[r2SCAN+rVV10] orthorhombic CaBi5 [Cmmm]: N_3d(EF) of Ca in states/(eV·Ca atom) = 0.20, N_6s(EF) of Bi in states/(eV·Bi atom) = 0.025, N_6p(EF) of Bi in states/(eV·Bi atom) = 0.44